First-principles data

- amorphous SiO2 with 4.1 OH per nm², reaction C6H6O3P* + H* → PhPO3H2 at a full inhibitor layer of phenylphosphonic acid (bound by PhPO3H2 + OH* → PC6H6O3* + H2O; 3.4 per nm²), 1.45 nm² cell: transition-state theory on HSE06-D3(BJ)//r2SCAN+rVV10 (remark: r2SCAN+rVV10 missed its lab check on layers' densities and losses; one patch of a glass that a learned potential made; the saddle may be that of another motion; the slab has a lower form) forward activation energy from the Arrhenius equation at 250 °C 2.54 eV, log10(kf/s⁻¹) at 250 °C -9.5, common logarithm of the rate coefficient for the reverse process (per second) at 250 °C 10.8
- amorphous Si3N4 with surface densities of 4.3 NH2 and 4.3 NH per nm², reaction C8H18O3P* + H* → C8H18 + HO3P* at a full inhibitor layer of octylphosphonic acid (bound by OctPO3H2 + NH2* → PC8H18O3* + NH3; 4.3 per nm²), 1.16 nm² of surface per supercell: transition-state theory on r2SCAN+rVV10 (remark: this method missed its lab check on layers' densities and losses; its edge-sharing tetrahedra may be unusually reactive; one patch of a glass that a learned potential made; the slab has a lower form) forward activation energy from the Arrhenius equation at 250 °C 2.77 eV, log₁₀(Af/s⁻¹) at 250 °C 13.7, log10(kf/s⁻¹) at 250 °C -13.0
- bare ruthenium(0001), reaction C12H28NSi* → CH2* + C11H26NSi* at a full inhibitor layer of (dimethylamino)dimethyl(octyl)silane (bound by SiMe2(nOct)(NMe2) → SiC12H28N* + ½ H2; 1.9 per nm²), 1.57 nm² of surface per supercell: transition-state theory on r2SCAN+rVV10 (remark: this method missed its lab check on layers' densities and losses; some of the layer's molecules broke further as it was packed; the reference surface relaxed to a lower form; with estimated vibrations) forward activation energy from the Arrhenius equation at 250 °C 0.29 eV, log₁₀(Af/s⁻¹) at 250 °C 13.1, log10(kf/s⁻¹) at 250 °C 10.3, log10(forward TOF / s⁻¹) at 250 °C, without the back reaction 10.3
- bare platinum(111), reaction C6H17N2Si* → CH2* + C5H15N2Si* at a full inhibitor layer of bis(dimethylamino)dimethylsilane (bound by SiMe2(NMe2)2 → SiC6H17N2* + ½ H2; 1.2 per nm²), 1.67 nm² of surface per supercell: transition-state theory on optB88-vdW//r2SCAN+rVV10 (remark: r2SCAN+rVV10 missed its lab check on layers' densities and losses; with estimated vibrations) forward activation energy from the Arrhenius equation at 250 °C 1.27 eV, log10(kf/s⁻¹) at 250 °C 1.3, log10(forward TOF / s⁻¹) at 250 °C, without the back reaction 1.3
- TiN (100), bare, reaction C2H6ClSi* → CH3* + CH3ClSi* at a full inhibitor layer of dichlorodimethylsilane (bound by SiMe2Cl2 → SiC2H6Cl* + Cl*; 1.7 per nm²), 1.78 nm² of surface per supercell: transition-state theory on rev-vdW-DF2//r2SCAN+rVV10 (remark: r2SCAN+rVV10 missed its lab check on layers' densities and losses; with estimated vibrations) forward activation energy from the Arrhenius equation at 250 °C 1.71 eV, log10(kf/s⁻¹) at 250 °C -3.3, log10(forward TOF / s⁻¹) at 250 °C, without the back reaction -3.3
- bare TiSi2(001) in the C54 phase, reaction C4H9S* → C4H8 + SH* at a full inhibitor layer of butanethiol (bound by BuSH → C4H9S* + H*; 5.1 per nm²), 1.57 nm² of surface per supercell: transition-state theory on optB88-vdW//r2SCAN+rVV10 (remark: r2SCAN+rVV10 missed its lab check on layers' densities and losses; the slab has a lower form; with estimated vibrations) forward activation energy from the Arrhenius equation at 250 °C 1.53 eV, log10(kf/s⁻¹) at 250 °C -1.1, common logarithm of the rate coefficient for the reverse process (per second) at 250 °C 7.3, −kB d ln k_des/d(1/T) of the gaseous product at 250 °C 0.63 eV, log10 k_des (k_des in s⁻¹) for the gaseous product at 250 °C 10.9
- amorphous HfO2 with 6.7 OH/nm², reaction C7H18NO3Si* + H* → C7H19NO3Si at a full inhibitor layer of (3-aminopropyl)triethoxysilane (bound by APTES + H* → SiC7H18NO2* + C2H6O; 1.7 per nm²), 1.19 nm² of surface per supercell: transition-state theory on optB88-vdW//r2SCAN+rVV10 (remark: r2SCAN+rVV10 missed its lab check on layers' densities and losses; one patch of a glass that a learned potential made; the reference surface relaxed to a lower form) forward activation energy from the Arrhenius equation at 250 °C 1.15 eV, log10(kf/s⁻¹) at 250 °C 2.1, common logarithm of the rate coefficient for the reverse process (per second) at 250 °C 12.3, −kB d ln k_des/d(1/T) of the gaseous product at 250 °C 2.90 eV, log10 k_des (k_des in s⁻¹) for the gaseous product at 250 °C -5.6
- bare copper(111), reaction 2 PC8H18O3* → PC8H18O2* + PC8H17O3* + HO* at a full inhibitor layer of octylphosphonic acid (bound by OctPO3H2 → PC8H18O3* + ½ H2; 5.4 per nm²), 1.48 nm² of surface per supercell: transition-state theory on optB88-vdW//r2SCAN+rVV10 (remark: r2SCAN+rVV10 missed its lab check on layers' densities and losses; a lower path may exist; other bonds change too; with estimated vibrations) forward activation energy from the Arrhenius equation at 250 °C 2.65 eV, log10(kf/s⁻¹) at 250 °C -12.2, log10(forward TOF / s⁻¹) at 250 °C, without the back reaction -12.2
- bare rhodium(111), reaction C4H9S* → C4H8 + SH* at a full inhibitor layer of butanethiol (bound by BuSH → C4H9S* + ½ H2; 7.0 per nm²), 0.99 nm² of surface per supercell: transition-state theory on rev-vdW-DF2//r2SCAN+rVV10 (remark: r2SCAN+rVV10 missed its lab check on layers' densities and losses; a higher saddle may lie on the way; a lower path may exist; its electronic state is in doubt; r2SCAN+rVV10's magnetism here may be an artefact; with estimated vibrations) forward activation energy from the Arrhenius equation at 250 °C 2.20 eV, log10(kf/s⁻¹) at 250 °C -8.5, common logarithm of the rate coefficient for the reverse process (per second) at 250 °C -2.1
- bare molybdenum(110), reaction C8H20NSi* → CH2* + C7H18NSi* at a full inhibitor layer of butyl(dimethylamino)dimethylsilane (bound by SiMe2(nBu)(NMe2) → SiC8H20N* + ½ H2; 2.0 per nm²), 1.54 nm² of surface per supercell: transition-state theory on rev-vdW-DF2//r2SCAN+rVV10 (remark: r2SCAN+rVV10 missed its lab check on layers' densities and losses; an unconfirmed saddle; with estimated vibrations) forward activation energy from the Arrhenius equation at 250 °C 0.30 eV, log10(kf/s⁻¹) at 250 °C 10.5, log10(forward TOF / s⁻¹) at 250 °C, without the back reaction 10.5
- bare cobalt(0001), reaction C5H14NSi* → CH3* + C4H11NSi* at a full inhibitor layer of (dimethylamino)trimethylsilane (bound by SiMe3(NMe2) → SiC5H14N* + ½ H2; 2.0 per nm²), 1.47 nm² of surface per supercell: transition-state theory on rev-vdW-DF2//r2SCAN+rVV10 (remark: r2SCAN+rVV10 missed its lab check on layers' densities and losses; with estimated vibrations) forward activation energy from the Arrhenius equation at 250 °C 0.89 eV, log10(kf/s⁻¹) at 250 °C 3.9, log10(forward TOF / s⁻¹) at 250 °C, without the back reaction 3.9
- bare tungsten(110), reaction C7H18NO2Si* → C3H8N* + C4H10O2Si* at a full inhibitor layer of (3-aminopropyl)triethoxysilane (bound by APTES → SiC7H18NO2* + C2H5O*; 1.3 per nm²), 1.48 nm² of surface per supercell: transition-state theory on r2SCAN+rVV10 (remark: this method missed its lab check on layers' densities and losses; with estimated vibrations) forward activation energy from the Arrhenius equation at 250 °C 0.74 eV, log₁₀(Af/s⁻¹) at 250 °C 13.2, log10(kf/s⁻¹) at 250 °C 6.1, log10(forward TOF / s⁻¹) at 250 °C, without the back reaction 6.1